DFT results

* KRbMg4As2S2 (C222): PBE theoretical density 2.369 g/cc, mean nearest-neighbour (NN) spacing 2.597 angstrom, a-axis length 6.514 angstrom, lattice parameter b 14.40 angstrom, lattice constant c 6.514 angstrom, average distance from Rb to its 4 nearest neighbors 3.257 angstrom
* Ga₂AlN₂P (P3m1, trigonal): PBE average DOS within approximately ±0.4 eV of the Fermi level 0.067 states/eV per atom
* ZrGe₂ (Cmcm, orthorhombic), (001) surface plane, film thickness 7.5 Å: PBE (remark: doubtful) average DOS within approximately ±0.2 eV of the Fermi level 0.392 states/eV per atom
* ordered Cd₀.₂Zn₀.₈Se (I4̄m2, tetragonal), (100) surface plane, film thickness 6.2 Å: MACE-MPA-0+D3(BJ) (machine-learned potential) surface energy σ 0.55 J/m2
* δ-WN (P6̄m2, hexagonal), (112̄0) surface plane, film thickness 9.9 Å: PBE+rVV10L (remark: doubtful: it includes the strain energy of another functional's geometry) surface energy σ 2.14 J/m2
* ordered Mg₀.₅Zn₀.₅O (P3m1, trigonal), (112̄0) surface plane, film thickness 9.8 Å: PBEsol mean nearest-neighbour (NN) spacing 1.929 angstrom, slab thickness d between the centres of the outermost atoms 8.234 angstrom, minimum interatomic distance 1.869 angstrom
* AgBi2S3Br (P21/m), (010) surface, 4.0 Å film: HSE06@PBE electron affinity (EA) 3.67 eV
* VPO₅ (C2/m, monoclinic), neutral point defect Vac_V, 28-atom supercell: SCAN cell spin magnetic moment 1 μB, largest single-site spin moment (m_max) 0.176 μB